First-principles data

Q: What does r2SCAN's bands fitted to HSE06's (with spin-orbit coupling) give for Sb2Te3 (antimony(III) telluride) (P-3m1, no. 164) (temperature: 600, bands: hse06, carriers: holes, doping: 19)?
A: The E_g used (HSE06+SOC) is 0.16 eV.

Q: What does strained cells' stresses (r2SCAN) give for In2Se3 (indium(III) selenide) (R3m, no. 160) (temperature: 600, bands: hse06, carriers: holes, doping: 19)?
A: The longitudinal elastic constant c_l (input to AMSET) is 43 GPa.

Task: estimate the DFT-r2SCAN result for Li4Al3NbO8 (R3m, no. 160).
Answer: decomposition energy (negative if stable) 14 meV/atom

Q: What does DFT-HSE06 give for CaAl2Si2As2 (R-3m, no. 166)?
A: The calculated E_g is 0.74 eV.

Q: What does OFR2 give for inverse Heusler Fe2CoGa?
A: The ρ_calc is 8.81 g/cm^3 and the N(E_F) is 0.87 per eV per atom.

Task: estimate the DFT-r2SCAN result for CuAuBe2(110) surface (Fm-3m, no. 225).
Answer: surface energy γ 1.49 J/m2

Task: estimate the DFT-r2SCAN result for ScGaO3 (R3c, no. 161).
Answer: ρ_calc 5.10 g/cm^3, decomposition energy (negative if stable) 57 meV/atom and cohesive energy (E_coh) 5.99 eV/atom

Task: estimate the Boltzmann equation in PET-OMat, on a structure that the potential relaxed and DFT didn't result for BiMnGaO5 (Pbam, no. 55) (temperature: 300) (remark: without scattering by spins).
Answer: κ_L along b at 300 K (BTE, MLIP) 2.88 W/m-K and MLIP-based BTE lattice thermal conductivity along c at 300 K 3.32 W/m-K